Relaxed structures from a DFT study of Al(CH3)2 adsorbed on Al/Rh-terminated RhAl(110) precovered with 7.9 CH3 per nm²

They can include metastable forms and reference structures, such as a clean host or a free molecule. Learned potentials proposed many of the starting structures, and made any amorphous part.

A slab (Al33C10H30Rh32), relaxed in rev-vdW-DF2 with the first 32 atoms held:
105
Lattice="10.3569 0 0 -3.4523 9.7646 0 0 0 25" pbc="T T F"
Rh 0.863 1.221 6
Al 3.452 1.221 6
Rh 6.042 1.221 6
Al 8.631 1.221 6
Al 0 3.662 6
Rh 2.589 3.662 6
Al 5.178 3.662 6
Rh 7.768 3.662 6
Rh -0.863 6.103 6
Al 1.726 6.103 6
Rh 4.315 6.103 6
Al 6.905 6.103 6
Al -1.726 8.544 6
Rh 0.863 8.544 6
Al 3.452 8.544 6
Rh 6.042 8.544 6
Al 0 0 8.114
Rh 2.589 0 8.114
Al 5.178 0 8.114
Rh 7.768 0 8.114
Rh -0.863 2.441 8.114
Al 1.726 2.441 8.114
Rh 4.315 2.441 8.114
Al 6.905 2.441 8.114
Al -1.726 4.882 8.114
Rh 0.863 4.882 8.114
Al 3.452 4.882 8.114
Rh 6.042 4.882 8.114
Rh -2.589 7.324 8.114
Al 0 7.324 8.114
Rh 2.589 7.324 8.114
Al 5.179 7.324 8.114
Rh 0.838 1.234 10.168
Al 3.451 1.229 10.233
Rh 6.043 1.217 10.159
Al 8.626 1.227 10.227
Rh 2.616 3.647 10.188
Rh 7.747 3.68 10.23
Rh -0.831 6.075 10.225
Rh 4.319 6.106 10.231
Al -1.719 8.541 10.235
Al 3.432 8.541 10.234
Rh 6.044 8.539 10.173
Rh 0.82 8.552 10.211
Al 0.013 3.656 10.275
Al 5.193 3.685 10.286
Al 1.73 6.103 10.29
Al 6.916 6.113 10.285
Al 5.204 0.005 12.346
Rh 7.77 0.005 12.29
Al 10.333 0.011 12.302
Rh 2.603 0.077 12.276
Rh 4.356 2.427 12.323
Al 6.894 2.381 12.329
Rh -2.592 7.428 12.262
Rh 2.594 7.391 12.338
Al 5.186 7.385 12.342
Al 1.721 2.419 12.367
Rh 9.472 2.377 12.353
Al -1.699 4.827 12.361
Rh 0.927 4.828 12.365
Al 3.479 4.895 12.374
Rh 6.064 4.938 12.47
Al 0.026 7.255 12.473
C 1.963 0.796 14.248
C -1.089 7.456 14.234
C 7.46 4.844 14.26
C 4.748 5.355 14.255
C 4.66 2.241 14.443
H 8.563 4.753 14.403
H 3.642 5.301 14.378
H -2.178 7.619 14.385
C 2.188 7.879 14.437
H 1.724 1.835 14.547
C 9.409 2.241 14.51
C 1.189 4.707 14.515
H 1.118 0.193 14.614
H 4.987 6.351 14.65
H -0.617 8.3 14.746
H 1.944 8.914 14.729
H 2.858 0.535 14.822
H 4.692 1.214 14.824
H 5.575 2.731 14.789
H 7.081 3.959 14.786
H 7.182 5.745 14.814
H -0.838 6.531 14.771
H 1.383 7.26 14.844
Al 4.556 9.745 14.77
H 9.767 1.284 14.935
H 8.422 2.455 14.931
H 3.799 2.753 14.899
H -0.259 2.982 14.927
H 1.602 3.755 14.881
H 5.135 4.603 14.946
H 1.843 5.499 14.891
H 0.209 4.84 14.996
H 3.112 7.603 14.973
H 6.423 7.818 15.121
C 5.816 8.508 15.721
H 6.615 1.804 16.207
C 7.024 0.792 16.303
H 6.511 9.108 16.336
H 5.224 7.909 16.435
H 6.207 0.138 16.648
H 7.774 0.815 17.113

A slab (Al33C10H30Rh32), relaxed in rev-vdW-DF2 with the first 32 atoms held:
105
Lattice="10.3569 0 0 -3.4523 9.7646 0 0 0 25" pbc="T T F"
Rh 0.863 1.221 6
Al 3.452 1.221 6
Rh 6.042 1.221 6
Al 8.631 1.221 6
Al 0 3.662 6
Rh 2.589 3.662 6
Al 5.178 3.662 6
Rh 7.768 3.662 6
Rh -0.863 6.103 6
Al 1.726 6.103 6
Rh 4.315 6.103 6
Al 6.905 6.103 6
Al -1.726 8.544 6
Rh 0.863 8.544 6
Al 3.452 8.544 6
Rh 6.042 8.544 6
Al 0 0 8.114
Rh 2.589 0 8.114
Al 5.178 0 8.114
Rh 7.768 0 8.114
Rh -0.863 2.441 8.114
Al 1.726 2.441 8.114
Rh 4.315 2.441 8.114
Al 6.905 2.441 8.114
Al -1.726 4.882 8.114
Rh 0.863 4.882 8.114
Al 3.452 4.882 8.114
Rh 6.042 4.882 8.114
Rh -2.589 7.324 8.114
Al 0 7.324 8.114
Rh 2.589 7.324 8.114
Al 5.179 7.324 8.114
Rh 0.849 1.238 10.173
Al 3.462 1.237 10.241
Rh 6.069 1.207 10.167
Rh 2.603 3.648 10.191
Rh 7.811 3.641 10.193
Al 0.001 3.656 10.245
Al 5.199 3.674 10.248
Rh -0.878 6.109 10.194
Al 1.724 6.11 10.245
Rh 6.027 8.54 10.184
Al -1.735 8.561 10.25
Rh 0.827 8.56 10.182
Al 8.642 1.211 10.268
Rh 4.31 6.109 10.252
Al 6.891 6.12 10.276
Al 3.457 8.51 10.3
Al 5.19 0.002 12.291
Rh 2.623 0.067 12.284
Al 6.932 2.43 12.333
Rh 4.382 2.472 12.309
Rh 0.842 4.849 12.295
Rh 6.077 4.908 12.276
Rh 2.501 7.275 12.327
Rh -2.572 7.396 12.33
Al 6.882 9.748 12.306
Rh -0.805 2.443 12.379
Al 1.773 2.444 12.388
Al -1.732 4.903 12.416
Al 3.433 4.858 12.394
Al -0.017 7.312 12.41
Rh 4.311 9.749 12.355
Al 5.098 7.273 13.023
C 7.133 4.478 14.186
C 2.161 0.708 14.318
C 1.432 7.705 14.265
C 4.992 2.256 14.382
C 7.685 0.059 14.508
C -0.572 2.369 14.527
H 8.121 4.878 14.497
H 0.374 7.498 14.542
C -2.594 7.707 14.461
H 2.297 1.756 14.633
H 5.972 1.815 14.611
H 7.135 3.444 14.551
H 1.59 8.737 14.618
H 1.188 0.384 14.693
H 2.941 0.131 14.836
H 4.968 3.247 14.843
Al 0.797 4.681 14.767
H 6.403 5.044 14.777
H -1.612 8.016 14.83
H 7.038 8.456 14.814
H 7.664 1.094 14.859
H 9.675 1.334 14.867
H 4.25 1.613 14.863
H 7.485 6.754 14.914
H 2.025 7.037 14.906
H 3.354 9.301 14.898
H 0.402 2.65 14.977
H 8.998 2.956 15.014
H 4.453 5.719 15.021
C 4.74 6.781 14.97
H 5.118 9.349 14.955
H 3.182 3.608 15.429
H 3.905 7.362 15.38
H 5.593 6.929 15.647
C 2.332 4.115 15.894
H -1.26 6.112 15.871
C -0.433 5.447 16.131
H 2.718 5.026 16.384
H 1.947 3.468 16.701
H -0.846 4.611 16.723
H 0.233 6.007 16.811

A slab (Al33C10H30Rh32), relaxed in rev-vdW-DF2 with the first 32 atoms held:
105
Lattice="10.3569 0 0 -3.4523 9.7646 0 0 0 25" pbc="T T F"
Rh 0.863 1.221 6
Al 3.452 1.221 6
Rh 6.042 1.221 6
Al 8.631 1.221 6
Al 0 3.662 6
Rh 2.589 3.662 6
Al 5.178 3.662 6
Rh 7.768 3.662 6
Rh -0.863 6.103 6
Al 1.726 6.103 6
Rh 4.315 6.103 6
Al 6.905 6.103 6
Al -1.726 8.544 6
Rh 0.863 8.544 6
Al 3.452 8.544 6
Rh 6.042 8.544 6
Al 0 0 8.114
Rh 2.589 0 8.114
Al 5.178 0 8.114
Rh 7.768 0 8.114
Rh -0.863 2.441 8.114
Al 1.726 2.441 8.114
Rh 4.315 2.441 8.114
Al 6.905 2.441 8.114
Al -1.726 4.882 8.114
Rh 0.863 4.882 8.114
Al 3.452 4.882 8.114
Rh 6.042 4.882 8.114
Rh -2.589 7.324 8.114
Al 0 7.324 8.114
Rh 2.589 7.324 8.114
Al 5.179 7.324 8.114
Al 3.445 1.208 10.236
Rh 6.08 1.191 10.183
Rh 0.819 1.255 10.191
Al -0.007 3.67 10.234
Rh 2.606 3.653 10.179
Rh 7.764 3.676 10.165
Rh -0.858 6.109 10.18
Rh 4.292 6.12 10.236
Rh 6.054 8.529 10.191
Al 8.643 1.224 10.26
Al 5.172 3.636 10.251
Al 1.735 6.121 10.272
Al 6.894 6.09 10.266
Al -1.738 8.543 10.251
Rh 0.871 8.54 10.258
Al 3.458 8.537 10.31
Al 1.724 2.449 12.344
Rh 4.261 2.356 12.286
Al 6.929 2.433 12.285
Al 3.443 4.818 12.342
Rh 6.025 4.774 12.335
Al -1.714 4.908 12.346
Rh 0.877 4.854 12.302
Rh 7.745 7.287 12.343
Rh -0.921 9.743 12.268
Al 0.021 0.009 12.389
Rh 7.84 0.036 12.361
Al 5.225 0.051 12.374
Rh -0.855 2.511 12.357
Al -0.018 7.288 12.391
Al 5.164 7.292 12.372
Rh 2.556 7.331 12.507
C 1.561 0.423 14.226
C 4.795 1.382 14.242
C 3.804 6.851 14.275
C 1.22 7.715 14.293
H 5.607 0.655 14.448
C 9.052 2.979 14.441
H 4.911 6.806 14.367
H 0.111 7.746 14.399
C 5.889 4.509 14.48
C 7.805 7.148 14.491
C 4.836 9.665 14.484
H 0.577 0.051 14.573
H 1.613 1.464 14.575
H 5.167 2.294 14.723
H 3.496 5.875 14.678
H 1.541 8.662 14.746
H 8.934 0.703 14.841
H 3.908 1.033 14.778
H 8.185 2.403 14.79
H 6.606 3.758 14.841
H 8.84 4.014 14.753
H 4.894 4.199 14.816
Al 0.877 4.495 14.765
H 7.94 6.124 14.848
H 5.292 8.726 14.815
H -1.159 9.603 14.8
H 6.862 7.525 14.915
H -1.744 7.761 14.903
H 6.138 5.456 14.967
H 1.519 6.912 14.968
H 3.496 7.636 14.968
H 3.869 9.759 15.003
H -0.455 2.608 15.053
H 3.04 2.936 15.193
C 2.289 3.496 15.759
H -0.791 6.193 16.096
H 2.826 4.269 16.341
C -0.026 5.432 16.278
H 1.837 2.821 16.506
H -0.475 4.645 16.909
H 0.77 5.896 16.887
